DFT results

fivefold site of ScF3(100), ligand transfer F* + AlCl(CH3)2 → CH3* + AlFCl(CH3), which hands CH3 to a top Sc atom (originally bonded to 5 F; already with 1 CH3 in place of as many F), in-plane supercell area: 1.62 nm2 / r²SCAN+rVV10 (remark: other bonds change too; the product has a lower form) / length of the new C-Sc bond in the product 2.32 Å